According to r2SCAN+SOC, conduction-band electrons in monoclinic Ir4Si5 (P21/m) (remark: The undoped crystal's own electrons and holes change the coefficient by 10 μV/K or more up to 10²¹ per cm³ at 300 K, up to 10²¹ at 600 K and up to 10²¹ at 900 K, and the second set's often at heavier doping and lower temperature too. Those values hang on the overlap, and on giving electrons and holes the same relaxation time. HSE06 gives these bands no gap) has a peak thermoelectric power factor per relaxation time at 300 K of 0.044 ×10¹⁰ W/(m K² s), a peak thermoelectric power factor per relaxation time at 600 K of 0.19 ×10¹⁰ W/(m K² s) and a peak thermoelectric power factor per relaxation time at 900 K of 0.38 ×10¹⁰ W/(m K² s).
At the DFT-r2SCAN level, Sr2ZnS3 (Pnma) (at 300 K) shows a phonon frequency below which 50% of the heat is carried of 51 cm⁻¹ and a phonon frequency below which 90% of the heat is carried of 126 cm⁻¹.
At the r2SCAN+SOC level, p-type carriers in orthorhombic HfO2 (Pca21) shows a Seebeck coefficient α for a doping density of 1e+18/cm³ at 600 K of 769 μV K⁻¹, a Seebeck coefficient α for a doping density of 1e+19/cm³ at 600 K of 571 μV K⁻¹, a Seebeck coefficient α for a doping density of 1e+20/cm³ at 600 K of 376 μV K⁻¹ and a Seebeck coefficient α for a doping density of 1e+21/cm³ at 600 K of 200 μV K⁻¹.
At the r2SCAN+U and PBEsol+U level, PtCrSbO6 (P42nm) shows a band center of the strongest IR absorption of 578 cm⁻¹, a maximum IR mode intensity of 2090 km/mol, a total IR intensity of 6579 km/mol and a maximum polar-mode LO frequency ωLO of 788 cm⁻¹.
According to DFT-r2SCAN, monoclinic Li2In2SiS6 (Cc) has a maximum squared thickness-shear coupling factor of 3.0 %, a maximum effective transverse piezoelectric coefficient e31,f of 0.24 C/m2 and a max. energy harvesting FoM of 0.78 GPa.
At the DFT-r2SCAN level, CsB3H8 (Cmcm) shows an average Cs vibrational frequency ωav of 50 cm⁻¹, an average B vibrational frequency ωav of 594 cm⁻¹ and an average H vibrational frequency ωav of 1336 cm⁻¹.
According to HSE06+SOC, conduction-band electrons in monoclinic ZrGe2O6 (C2/c) has a Seebeck coefficient α for a doping density of 1e+18/cm³ at 900 K of -662 μV K⁻¹, a Seebeck coefficient α for a doping density of 1e+19/cm³ at 900 K of -464 μV K⁻¹, a Seebeck coefficient α for a doping density of 1e+20/cm³ at 900 K of -271 μV K⁻¹ and a Seebeck coefficient α for a doping density of 1e+21/cm³ at 900 K of -97 μV K⁻¹.
At the DFT-r2SCAN level, orthorhombic Ho2S3 (Pnma) shows a one-dimensional r.m.s. amplitude of vibration of holmium atoms at 298 K of 0.078 Å and a one-dimensional r.m.s. amplitude of vibration of sulfur atoms at 298 K of 0.081 Å.